DFT (PBEsol) run on K2NiF4 (potassium tetrafluoronickelate) (space group I4/mmm), (001) surface, 13.0 Å thick film (remark: not the ground state) finished: ionization potential = 3.75 eV
DFT (PBEsol) run on Ti3Se4 (space group P63/m), Nb_Ti, substituted fraction x = 1/12 (remark: doubtful: the average over energy may be far from the value at the Fermi level itself, and can even change the other way) finished: DOS within ~0.4 eV of EF = 0.556 states/eV per atom
DFT-LDA run on RuPtNi2 (space group P4/mmm), (110) surface, 9.3 Å thick film (remark: doubtful: it includes the strain energy of another functional's geometry) finished: γ_surf = 2.84 J/m²
HISS run on Ti4Ru5Sn (space group P4/mmm), (110) surface, 6.5 Å film finished: DOS within ~0.2 eV of EF = 0.415 states/eV per atom
r²SCAN+rVV10 run on NiAu2 (space group I4/mmm), Pt_Au, substituted fraction x = 1/18 finished: DOS within ~0.4 eV of EF = 0.820 states/eV per atom, largest local magnetic moment (spin contribution) = 0.792 Bohr magnetons
HSE06 hybrid DFT run on Nb4SnC2P (space group P-6m2), (11-20) surface, 6.5 Å film finished: workfunction = 4.00 eV
HSE06 hybrid DFT run on KLa2TaO6 (space group R3), Mo_Ta, substituted fraction x = 1/4 finished: substitutional energy = 4.27 eV
r²SCAN+D3(BJ)-ATM run on V2AlC (space group R3m) finished: V/N = 11.7 Å^3/atom
r²SCAN+D3(BJ) run on TaMo4S10 (space group Cm) finished: calculated E_gap = 0.00 eV
r2SCAN meta-GGA run on Sc5Hf3N8 (space group R-3m), O substituting for N (next to 3 Hf and 3 Sc), 1 in 16 finished: DOS within ~0.4 eV of EF = 0.220 states/eV per atom
DFT (PBEsol) run on KTlCl2 (space group Fm-3m) finished: B0 = 26 GPa
DFT (PBEsol) run on SrRuPF (space group P4/nmm), (100) surface, 4.0 Å thick film finished: ionization potential = 4.08 eV
HSE06 hybrid DFT run on Ru5Rh7 (space group P2/m), He_i^0, simulation box of 24 atoms finished: DOS within ~0.4 eV of EF = 0.736 states/eV per atom
r2SCAN meta-GGA run on Sc8C3Se3O (space group R-3m) finished: DOS within ~0.4 eV of EF = 0.360 states/eV per atom
HISS+SOC run on ordered InP0.6Sb0.4 (space group C2), (100) surface, 4.8 Å thick film finished: calculated E_gap = 0.00 eV
r²SCAN0 run on MgP2 (space group P43212) finished: calculated max. energy gap near EF = 2.952 eV, calculated energy separation between the highest filled and lowest empty states = 2.952 eV
SevenNet-l3i5 (machine-learned potential) run on Cs6Ag3AuI2 (space group C2) finished: formation energy per atom = -0.55 eV per atom
TM run on PbGeI4 (space group C2/m), 2D form, 4-layer slab finished: calculated E_gap = 2.21 eV
r2SCAN meta-GGA run on CaAs2 (space group P21/m), (010) surface, 9.4 Å thick film finished: average nearest-neighbour interatomic distance = 2.611 Å, separation of the film's two opposite outermost atomic planes = 7.781 Å, minimum atomic pair distance r_min = 2.349 Å
HSE06 hybrid DFT run on IrCo2Ni, (11-20) thin film, approx. thickness 8 Å, Ru instead of the outermost Co finished: calculated E_gap = 0.00 eV
DFT (PBEsol) run on VSiSb (space group P4/nmm) (remark: without LO-TO splitting) finished: maximum zone-center phonon frequency (no LO-TO splitting) = 400 1/cm
r2SCAN meta-GGA run on CdHgOSe (space group Pca21), (100) surface, 16.7 Å thick film finished: ionization potential = 5.54 eV
DFT (PBEsol) run on TaIrNiZn (space group I-4m2), (100) surface, 5.8 Å thick film finished: DOS within ~0.2 eV of EF = 0.836 states/eV per atom
DFT (PBEsol) run on YNi3Al2 (space group Cmmm) finished: DOS within ~0.4 eV of EF = 0.721 states/eV per atom